crystal	system	theory	remark	result
wurtzite ZnO with S on 4.17% of the anion sites	stress-free, Zn48O46S2 cell, single domain	r2SCAN+rVV10	not checked against measurements	piezoelectric constant e33 1.30 C/m²; piezoelectric constant e31 -0.64 C/m²; piezoelectric constant e15 -0.51 C/m²; piezoelectric constant e31,f of a clamped film -1.31 C/m²
polar o-phase (Pca21) ZrO₂ containing uncompensated O vacancies at a site concentration of 4.69%	stress-free, Zr32O61 cell, single domain, axis 1 the long one and 3 along the polarization as counted from fluorite	r2SCAN+rVV10	not checked against measurements	piezoelectric constant e33 -2.24 C/m²; piezoelectric constant e31 -1.41 C/m²; piezoelectric constant e32 -1.81 C/m²; piezoelectric constant e15 -0.22 C/m²; piezoelectric constant e24 0.69 C/m²
Ge-doped wurtzite GaN with Ge on 12.5% of cation sites and charge-compensating vacancies on 4.17% of cation sites	stress-free, one quasi-random Ga40Ge6N48 cell, single domain	DFT-LDA	not checked against measurements	piezoelectric constant e33 0.85 C/m²; piezoelectric constant e31 -0.42 C/m²; piezoelectric constant e15 -0.32 C/m²; piezoelectric constant e31,f of a clamped film -0.62 C/m²
Zr-doped wurtzite Zn₀.₆₇Mg₀.₃₃O with Zr on 2.08% of cation sites and charge-compensating vacancies on 2.08% of cation sites	stress-free, one quasi-random Zn30Mg16ZrO48 cell, single domain	r2SCAN+rVV10	not checked against measurements	piezoelectric constant e33 1.95 C/m²; piezoelectric constant e31 -0.60 C/m²; piezoelectric constant e15 -0.41 C/m²; piezoelectric constant e31,f of a clamped film -2.13 C/m²
Hf₀.₅Zr₀.₅O₂:Si (Pca2₁, Si on 6.25% of cation sites)	(111) film at 0% biaxial strain, one quasi-random Hf15Zr15Si2O64 cell, single domain, axis 1 the long one and 3 along the polarization as counted from fluorite	DFT (PBEsol)	not checked against measurements	piezoelectric constant e33 -1.61 C/m²; piezoelectric constant e31 -1.85 C/m²; piezoelectric constant e32 -1.50 C/m²; piezoelectric constant e15 -0.36 C/m²; piezoelectric constant e24 0.84 C/m²
polar orthorhombic (Pca21) Hf0.5Zr0.5O2 with Sn on 6.25% of the cation sites	(001) film at 0% biaxial strain, one quasi-random Hf15Zr15Sn2O64 cell, single domain, axis 1 the long one and 3 along the polarization as counted from fluorite	r2SCAN+rVV10	not checked against measurements	piezoelectric constant e33 -1.80 C/m²; piezoelectric constant e31 -2.19 C/m²; piezoelectric constant e32 -1.81 C/m²; piezoelectric constant e15 -0.34 C/m²; piezoelectric constant e24 0.58 C/m²
wurtzite Al0.75Sc0.25N with Be on 2.08% of the cation sites and O on 2.08% of the anion sites	stress-free, one quasi-random Al35Sc12BeN47O cell, single domain	r2SCAN meta-GGA	not checked against measurements	piezoelectric constant e33 2.19 C/m²; piezoelectric constant e31 -0.67 C/m²; piezoelectric constant e15 -0.24 C/m²; piezoelectric constant e31,f of a clamped film -1.79 C/m²
AlN (wurtzite), Ca content 8.33% and V content 4.17% of cation sites	stress-free, one quasi-random Al42Ca4V2N48 cell, single domain	DFT-LDA	not checked against measurements	piezoelectric constant e33 1.76 C/m²; piezoelectric constant e31 -0.63 C/m²; piezoelectric constant e15 -0.35 C/m²; piezoelectric constant e31,f of a clamped film -1.36 C/m²
Al₀.₇₅Sc₀.₂₅N (wurtzite), B content 8.33% of cation sites	(0001) film at +3% biaxial strain, one quasi-random Al32Sc12B4N48 cell, single domain	r2SCAN+rVV10	not checked against measurements	piezoelectric constant e33 3.17 C/m²; piezoelectric constant e31 -0.49 C/m²; piezoelectric constant e15 -0.06 C/m²; piezoelectric constant e31,f of a clamped film -2.55 C/m²
Pca2₁ ZrO₂ with Y on 6.25% and Nb on 6.25% of the cation sites	(001) film at 0% biaxial strain, one quasi-random Zr28Y2Nb2O64 cell, single domain, axis 1 the long one and 3 along the polarization as counted from fluorite	DFT-LDA	not checked against measurements	piezoelectric constant e33 -1.83 C/m²; piezoelectric constant e31 -1.29 C/m²; piezoelectric constant e32 -1.72 C/m²; piezoelectric constant e15 -0.18 C/m²; piezoelectric constant e24 0.83 C/m²
polar o-phase of ZrO₂ (Pca2₁)	(011) film at -3% biaxial strain, single domain, axis 1 the long one and 3 along the polarization as counted from fluorite	r2SCAN meta-GGA	not checked against measurements	piezoelectric constant e33 -1.83 C/m²; piezoelectric constant e31 -0.87 C/m²; piezoelectric constant e32 -1.66 C/m²; piezoelectric constant e15 0.01 C/m²; piezoelectric constant e24 1.02 C/m²
AlN (wurtzite), Zn content 16.7% and Zr content 16.7% of cation sites	(0001) film at +2% biaxial strain, one quasi-random Al32Zn8Zr8N48 cell, single domain	r2SCAN meta-GGA	not checked against measurements	piezoelectric constant e33 2.57 C/m²; piezoelectric constant e31 -0.50 C/m²; piezoelectric constant e15 -0.16 C/m²; piezoelectric constant e31,f of a clamped film -1.82 C/m²
wurtzite ZnO with Ti on 4.17% of the cation sites and compensating vacancies on 4.17% of the cation sites	stress-free, one quasi-random Zn44Ti2O48 cell, single domain	r2SCAN meta-GGA	not checked against measurements	piezoelectric constant e33 1.30 C/m²; piezoelectric constant e31 -0.61 C/m²; piezoelectric constant e15 -0.44 C/m²; piezoelectric constant e31,f of a clamped film -1.28 C/m²
Hf₀.₅Zr₀.₅O₂:Ce (Pca2₁, Ce on 6.25% of cation sites)	(001) film at -2% biaxial strain, one quasi-random Hf15Zr15Ce2O64 cell, single domain, axis 1 the long one and 3 along the polarization as counted from fluorite	DFT-LDA	not checked against measurements	piezoelectric constant e33 -1.15 C/m²; piezoelectric constant e31 -0.61 C/m²; piezoelectric constant e32 -1.62 C/m²; piezoelectric constant e15 0.06 C/m²; piezoelectric constant e24 0.90 C/m²
AlN (wurtzite), Ca content 16.7% and Ti content 16.7% of cation sites	(0001) film at -1% biaxial strain, one quasi-random Al32Ca8Ti8N48 cell, single domain	r2SCAN meta-GGA	not checked against measurements	piezoelectric constant e33 1.20 C/m²; piezoelectric constant e31 -0.66 C/m²; piezoelectric constant e15 -0.34 C/m²; piezoelectric constant e31,f of a clamped film -1.19 C/m²
AlN (wurtzite), Y content 16.7% of cation sites	stress-free, one quasi-random Al40Y8N48 cell, single domain	r2SCAN meta-GGA	not checked against measurements	piezoelectric constant e33 1.74 C/m²; piezoelectric constant e31 -0.72 C/m²; piezoelectric constant e15 -0.38 C/m²; piezoelectric constant e31,f of a clamped film -1.41 C/m²
Sr-doped ferroelectric ZrO₂ (Pca21, 6.25% cation substitution, 3.12% of O sites vacant for charge compensation) with dopants filling adjacent (001) cation planes one after another	stress-free, Zr30Sr2O62 cell, single domain, axis 1 the long one and 3 along the polarization as counted from fluorite	HSE06 hybrid DFT	not checked against measurements; functionals disagree widely	piezoelectric constant e33 -0.80 C/m²
Al₀.₆₇Sc₀.₃₃N (wurtzite), Y content 8.33% of cation sites	(0001) film at +1% biaxial strain, one quasi-random Al28Sc16Y4N48 cell, single domain	DFT (PBEsol)	not checked against measurements	piezoelectric constant e33 3.19 C/m²; piezoelectric constant e31 -0.79 C/m²; piezoelectric constant e15 -0.20 C/m²; piezoelectric constant e31,f of a clamped film -3.55 C/m²
polar orthorhombic (Pca21) HfO2 with uncompensated vacancies on 1.56% of the O sites	(001) film at 0% biaxial strain, Hf32O63 cell, single domain, axis 1 the long one and 3 along the polarization as counted from fluorite	DFT (PBEsol)	not checked against measurements	piezoelectric constant e33 -1.45 C/m²; piezoelectric constant e31 -1.44 C/m²; piezoelectric constant e32 -1.38 C/m²; piezoelectric constant e15 -0.21 C/m²; piezoelectric constant e24 0.68 C/m²
vacancy-compensated Y-doped Pca2₁ Hf₀.₅Zr₀.₅O₂, Y on 6.25% of cation sites and vacancies on 1.56% of O sites	(001) film at +3% biaxial strain, one quasi-random Hf15Zr15Y2O63 cell, single domain, axis 1 the long one and 3 along the polarization as counted from fluorite	r2SCAN+rVV10	not checked against measurements	piezoelectric constant e33 -2.38 C/m²; piezoelectric constant e31 -3.72 C/m²; piezoelectric constant e32 -2.27 C/m²; piezoelectric constant e15 -0.71 C/m²; piezoelectric constant e24 0.30 C/m²
ZnO (wurtzite), Na content 16.7% and Al content 16.7% of cation sites	stress-free, one quasi-random Zn32Na8Al8O48 cell, single domain	r2SCAN+rVV10	not checked against measurements	piezoelectric constant e33 1.21 C/m²; piezoelectric constant e31 -0.54 C/m²; piezoelectric constant e15 -0.45 C/m²; piezoelectric constant e31,f of a clamped film -1.22 C/m²
AlN (wurtzite), Dy content 33.3% of cation sites	stress-free, one quasi-random Al32Dy16N48 cell, single domain	HSE06 hybrid DFT	not checked against measurements	piezoelectric constant e33 1.96 C/m²; piezoelectric constant e31 -0.77 C/m²; piezoelectric constant e15 -0.39 C/m²; piezoelectric constant e31,f of a clamped film -1.78 C/m²
wurtzite AlN with In on 12.5% of the cation sites and La on 12.5% of the cation sites	stress-free, one quasi-random Al36In6La6N48 cell, single domain	r2SCAN meta-GGA	not checked against measurements	piezoelectric constant e33 1.50 C/m²; piezoelectric constant e31 -0.59 C/m²; piezoelectric constant e15 -0.50 C/m²; piezoelectric constant e31,f of a clamped film -1.13 C/m²
w-AlN:Y with Y at 16.7% of cation sites, filling adjacent (0001) cation layers successively	stress-free, Al40Y8N48 cell, single domain	r2SCAN+rVV10	not checked against measurements	piezoelectric constant e33 1.32 C/m²; piezoelectric constant e31 -0.44 C/m²; piezoelectric constant e15 -0.64 C/m²; piezoelectric constant e31,f of a clamped film -0.93 C/m²